Nb on Ti's site in CsNaTiO3 (space group Cmcm) was studied in r2SCAN with HSE06 band edges (remark: further charges may be stable), where its unpaired electron number in the q = +1 state equals 0.00 and its unpaired electron number in the q = 0 state equals 1.